1. W at the coincidence interface of Rh(111) with two sheets of graphene, most stable site, one solute atom per 0.81 nm², matched at 13:16 surface cells, rotated by 13.9°, graphene strained by -1.6% and -1.6%: r2SCAN+rVV10 (remark: an idealized interface, with no sites tried inside the graphene) shortest W-Rh distance from the solute 2.59 Å, Bader charge of solute W 1.25 e, μ_Hirshfeld(W solute) 0.00 μ_B, W solute Voronoi volume 13.2 Å3
2. a-In–Ga–Zn–O with cation ratio In:Ga:Zn = 10:1:1, O atom (neighbours Zn at 1.92 Å (which has 4 O), Ga at 1.94 Å (4 O), In at 2.24 Å (4 O), In at 2.28 Å (5 O); 3.47 Å from the defect) at an O vacancy holding one H (charge 0; as H on metal; the missing O was bonded to 2 In and 1 Ga; nearest metals In at 2.1 Å, Ga at 2.2 Å, In at 2.4 Å, Zn at 3.8 Å and In at 3.9 Å): r2SCAN meta-GGA (remark: a learned potential made the glass; it may ionize in a larger cell; this form is never the stable one in HSE06) local s spin magnetization inside the PAW sphere 0.008 electrons, on-site p spin magnetisation within the PAW radius 0.063 electrons
3. the reaction Ir(Cp)* + O* → Ir(cyclo[CCHCHCHCH])* + OH* on Ir(100): harmonic transition-state theory on RPBE//rev-vdW-DF2 log10 of the site-normalized forward rate constant in s⁻¹ at unit coverages, 200 °C -5.7, log10 of the site-normalized forward rate constant in s⁻¹ at unit coverages, 300 °C -2.6, log10 of the site-normalized forward rate constant in s⁻¹ at unit coverages, 400 °C -0.4
4. gas-phase ligand-exchange reaction Ta(CH3)2F3 + Al(CH3)3 → Ta(CH3)3F2 + Al(CH3)2F: PW6B95-D3(BJ)//ωB97X-D3(BJ) (remark: not checked against measurements) ΔH_rxn at 298 K -17.1 kJ mol⁻¹
5. t-ZrO2:Pr (P42/nmc) with 6.25% Pr on the cation sublattice and 1.56% charge-compensating V_O on the O sublattice, zero external stress, random alloy modelled by one Zr30Pr2O63 SQS: DFT (PBEsol) (remark: the same calculation in r2SCAN+rVV10 missed its lab check) energy referenced to the polar Pca21 structure -0.5 meV per formula unit
6. HCOOH* dissociation to CHOH* + O* at the (100) surface of rhodium: optB88-vdW//rev-vdW-DF2 (remark: not checked against measurements) reaction energy at infinite separation of the adsorbed species 0.04 eV
7. an O vacancy in amorphous In-Ga-Sn-Zn oxide (In:Ga:Sn:Zn = 2:1:1:2), Fermi level at the conduction band minimum, against ½O2: HSE06 hybrid DFT (remark: a learned potential made the glass; not checked against measurements; some of its traps are shallow in r2SCAN, and may ionise in a larger cell) standard deviation of the defect formation energy across sites (q = 0) 0.44 eV
8. Ta2C [P-3m1], vacancy-mediated migration of Na, substitutional on the Ta site, paired with V_Ta: PBEsol on r2SCAN geometries (remark: not checked against measurements; activation energies built on it missed their lab check) barrier to migration parallel to the (001) plane 4.07 eV, upper bound on the migration barrier for three-dimensional diffusion 6.64 eV, highest transition-state energy among the impurity hops, referenced to the ground-state impurity–vacancy complex 2.52 eV